{"formula": "migration of Si atoms along the symmetric Σ7 [-111] tilt grain boundary on the (321) plane in fcc Al", "xc": "DFT-r2SCAN", "remark": "this method missed its lab check", "energy barrier for migration along [-111] of the pair formed by Si on an Al site and an Al vacancy [eV]": 0.64, "energy barrier for migration along [1-45] of the pair formed by Si on an Al site and an Al vacancy [eV]": 0.66, "Si interstitial/interstitialcy migration energy, [-111] direction [eV]": 0.92, "Si interstitial/interstitialcy migration energy, [1-45] direction [eV]": 0.92}